Simulation summary

* gas-phase reaction GaMe2(iPr) → GaHMe2 + propene: PBE0-D3(BJ) (remark: the same calculation in ωB97M-V missed its lab check) activation enthalpy at 298 K (one step) 140.0 kJ/mol, activation entropy at 298 K and 1 bar (one step) -24 J/(mol K)
* a-GaZnO (Ga:Zn = 1:1), Ga atom (bonded to 4 O; 3.82 Å from the defect) at an O vacancy holding one H (charge -1; as H on metal; the missing O was bonded to 2 Ga and 2 Zn; nearest metals Zn at 1.9 Å, Ga at 2.1 Å, Ga at 2.1 Å, Zn at 2.2 Å and Zn at 3.2 Å): LAK on r2SCAN geometries (remark: such values missed their lab check; a learned potential made the glass; metals trap two of the electrons, and in HSE06 such forms are almost never as stable as charge +1) quadrupole coupling C_Q of ⁷¹Ga 6.5 MHz